Calculations on ZnAuMg₂ (space group No. 63) with r2SCAN yield a L* value of 92, a CIELAB red-green coordinate a* of -1, a CIELAB b* (+ yellow, − blue) of 0.00 and a CIELAB chroma C* of 1.